- NbTcSi [P-62m]: the RPA on formation and cohesion (on PBEsol's orbitals) RPA formation energy -0.64 eV/atom